First-principles data

Compound	System	Functional	Remark	Reaction energy of the ligand's uptake [eV]
fluorinated α-Al2O3 (0001) surface with an F coverage of 15.3 nm⁻²	reaction Al* + F* + HI(g) → AlI* + HF(g) at a top Al atom (originally bonded to 3 O and 3 F), 1.37 nm² supercell	RPBE//r2SCAN+rVV10	not checked against measurements	2.09
α-AlF3(01-12) at its fivefold site	reaction Al* + N2H4(g) → Al(N2H4)* at a top Al atom (originally bonded to 5 F), 1.92 nm² cell	HSE06-D3(BJ)//r2SCAN+rVV10	not checked against measurements	-2.43
fluorinated m-HfO2(-111) with 18.3 F/nm²	reaction Hf* + F* + HCOOH(g) → Hf(HCOO)* + HF(g) at a top Hf atom (originally bonded to already come out onto the surface, 6.3 Å from its site, and has 6 F), 1.31 nm² supercell with the surface rebuilt	HSE06-D3(BJ)//r2SCAN+rVV10	not checked against measurements; the surface has many rebuilt forms, and lower ones may exist; the surface is metastable, as it has a lower form	-0.06